First-principles data

PbGeSe2Te, sheet / DFT-LDA / electronic density of states near the Fermi level (within about 0.2 eV): 0.765 states/eV per atom
Ba8NBi4F [C2/m] / DFT-LDA (remark: doubtful: the gap is so narrow that the bands may be inverted) / electron effective mass m*: 0.13 m_e
ordered AlSb0.25As0.75 [P-43m], +3% uniaxial deformation along [001], cell otherwise fixed / DFT (PBE) / calculated Eg^dir: 0.669 eV
ordered ZnS0.5Se0.5 [P3m1], -1.2% equibiaxial strain in (0001) / r2SCAN meta-GGA / electron effective mass m*: 0.17 m_e
ordered Cs0.5K0.5 [Pm-3m] / LAK / volume per atom: 93.7 A^3/atom
TaWMo2Si8 [Pmmm], +0.75% biaxial strain in the (100) plane / r2SCAN meta-GGA / electronic density of states near the Fermi level (within about 0.4 eV): 0.202 states/eV per atom / strain energy per atom: 2.002 meV/atom / average in-plane stress (σxx + σyy)/2 (tensile > 0): 3.231 GPa
TiNbO4 [Pmn21], -2.4% equibiaxial strain in (100) / DFT (PBE) / electronic density of states near the Fermi level (within about 0.4 eV): 0.483 states/eV per atom
ordered GaAs0.5Sb0.5 [P-4m2], cell parameters taken from In2AsSb / PET-OMAD-S+D3(BJ) (machine-learned potential) / GH: 26.49 GPa / modulus of elasticity (Hill average): 55.42 GPa / elastic modulus C11: 58.27 GPa / elastic modulus C12: -1.90 GPa / elastic modulus C13: 5.89 GPa / elastic modulus C33: 46.87 GPa
MgZnO2 [R-3m] / PET-MAD-S 1.6 (machine-learned potential) / bulk modulus B: 170 GPa
Mn5SbO8 [R-3m] / PBE+U / heat of formation: -2.02 eV/atom
ZrSnTe4 [P3m1], -1.6% equibiaxial strain in (0001) / PBE+D3(BJ) / strain component in the direction normal to (0001): 1.371 %
ordered Ta0.8Nb0.2C [I4/mmm] / optB88-vdW / volume per atom: 11.3 A^3/atom
TiHf2SiO8 [Pm] / PBE0 / calculated Eg^dir: 4.342 eV
CoNiAl2 [Fm-3m] / EAM (force field) / longitudinal sound speed in the polycrystalline material: 5.317 km s⁻¹ / isotropic aggregate VS: 2.236 km s⁻¹ / θD^el: 318.6 K
YLuO3 [P3m1] / SevenNet-0 (machine-learned potential) / heat of formation: -3.58 eV/atom
TaNb2C3 [P-6m2] / DFT (PBE) / volume per atom: 11.7 A^3/atom